Calculated properties

N on O's site near the interface of amorphous SiO2 on amorphous InGaZnO4, 1.3 Å into the amorphous SiO2 from interface 1, at a site bonded to 2 Si + 1 Zn | DFT (r2SCAN) (remark: one site in one model; the same calculation in HSE06 missed its lab check) | defect level (0/-1) above E_V of a-InGaZnO₄ 1.09 eV